First-principles data

Task: estimate the r2SCAN+rVV10 result for an isolated slab with 5 metal-atom layers built from bulk ferroelectric Pca21 Hf0.5Zr0.5O2 in the (111) orientation (polar axis c, Hf and Zr in alternate planes, with 2 × (F⁻ added on the positive face and O replaced by F on the negative face) per 45 Å² cell) (remark: not checked against measurements; it may have no barrier to the lower form; only metastable).
Answer: ⟨d_M–F⟩ for μ_2-F at the positive polar surface 2.16 Å, mean QTAIM charge of F with 2 nearest-neighbour cations at the polarisation's positive face -0.78 e, ⟨d_M–O⟩ for μ_3-O at the positive polar surface 2.16 Å, mean QTAIM charge of O with 3 nearest-neighbour cations at the polarisation's positive face -1.33 e, ⟨d_M–O⟩ for μ_4-O at the positive polar surface 2.18 Å and mean QTAIM charge of O with 4 nearest-neighbour cations at the polarisation's positive face -1.33 e

Q: What does r2SCAN+rVV10 give for a t-HfO2 (101) slab in vacuum (P42/nmc, 5 cation layers) (indexed on a 3.6 × 3.6 × 5.2 Å cell, with 4 × (O replaced by 2 F) on each face per 45 Å² cell) (remark: not checked against measurements; it may have no barrier to the lower form; only metastable)?
A: The mean bond length of F bound to 2 cations (inside the film) is 2.16 Å and the mean Bader charge of F bound to 2 cations (inside the film) is -0.78 e.